Simulation summary

* FeSCl7 [P1]: DFT (LDA) (remark: doubtful) electron effective mass m* 4.09 m₀
* BaCaNH [P6_3mc]: DFT-HSE06 V/N 19.3 Å³ per atom
* ScNiBi2 [P4/nmm]: DFT-PBEsol DOS near EF (about ±0.2 eV) 0.635 states/eV per atom
* Ti2CrPt [Ama2]: DFT-r2SCAN (remark: not the ground state; doubtful) calculated energy gap 0.00 eV
* InAl3As4 [P2/c]: TASK DOS near EF (about ±0.4 eV) 0.323 states/eV per atom
* β-tetrathiafulvalene (C6H4S4), at 4 GPa: r2SCAN+D3(BJ) first-shell C bond distance (max.) 1.349 angstrom, dilatation ΔV/V -16.55 %
* CrB-type YGe [Cmcm]: optB88-vdW V/N 22.9 Å³ per atom
* BaAl2TiO6 [P4/mmm]: DFT-r2SCAN heat of formation -2.87 eV/atom
* Cs2RbZn12As9 [Cmmm]: PET-MAD-S 1.6 (machine-learned potential) minimum optical phonon frequency ω_min at the Γ point (imaginary modes negative) 50.33 cm^-1
* K2ZnSe2 [Ibam], on the lattice of K2MnSe2: DFT-r2SCAN θD^el 192.9 K
* Sc2Y2GaN5 [R-3m]: PET-OMat-S (machine-learned potential) Hill shear modulus 75.92 GPa, Young's modulus E in the Hill approximation 198.6 GPa, stiffness matrix element C11 313.1 GPa, stiffness matrix element C12 126.9 GPa, stiffness matrix element C13 81.11 GPa, stiffness matrix element C33 347.6 GPa
* Mo2Co [I4/mcm]: PET-OMat-S (machine-learned potential) Hill shear modulus 92.59 GPa, Young's modulus E in the Hill approximation 246.5 GPa, stiffness matrix element C11 351.6 GPa, stiffness matrix element C12 201.3 GPa, stiffness matrix element C13 177.6 GPa, stiffness matrix element C33 369.6 GPa
* VZnBi [I4/mmm]: r2SCAN-L heat of formation 0.11 eV/atom
* Lu4Co2NiZn [R-3m], on the lattice of Sc4Co2NiZn: mBEEF DOS near EF (about ±0.2 eV) 0.634 states/eV per atom
* BaZnCd6 [P4/mmm], +2% biaxial strain in the (110) plane: DFT (LDA) V/N 24.0 Å³ per atom
* Co6Cu2FeNi [Amm2]: PET-OMat-S (machine-learned potential) incompressibility 135 GPa
* Li4Nb4SO7 [Cm], +1.5% biaxial strain in the (001) plane: BEEF-vdW calculated Eg (direct) 1.475 eV
* paraelectric barium monoaluminate, +2.4% uniaxial strain along [0001]: AK13 calculated Eg (direct) 6.814 eV; vs observed: unstrained BaAl2O4 (P63): band gap = 5.8 eV (approximate)
* Ba2NiO3F [P4/nmm]: DFT-PBEsol V/N 14.8 Å³ per atom
* C2H4O2SSe [Pc], -1% uniaxial strain along [010]: r2SCAN+D3(BJ) (remark: doubtful) directionally averaged hole effective mass (harmonic mean) 1.595 m₀
* Ga3SbSe2Te4 [Pm]: rev-vdW-DF2 heat of formation -0.23 eV/atom
* PbMnC2O6 [R-3m]: DFT-r2SCAN magnetization M 0.50 Bohr magnetons per atom
* UCu2Si2 [I4/mmm]: PET-OMat-S (machine-learned potential) Hill shear modulus 68.24 GPa, Young's modulus E in the Hill approximation 172.2 GPa, VRH Poisson's ratio 0.262, longitudinal sound velocity vl (polycrystalline) 4.859 km s⁻¹, polycrystalline transverse sound velocity 2.760 km s⁻¹, θD^el 365.5 K
* Cd2Zn3Se3Te2 [R3m], at 2 GPa: r2SCANh calculated Eg (direct) 0.958 eV